Simulation summary

We ran PBE0-D3(BJ) on gaseous P(NiPr2)3 and found that its P-L bond length (L bound through N) is 1.710 Å, its IAO net atomic charge on the central phosphorus atom is 0.88 e and its QTAIM charge on the central P is 2.14 e. When gaseous P(NH2) (name: amidophosphorus) is calculated with ωB97X-D3(BJ) (remark: a ground state's spin is unsure), the interatomic distance d(P-N) is 1.691 Å.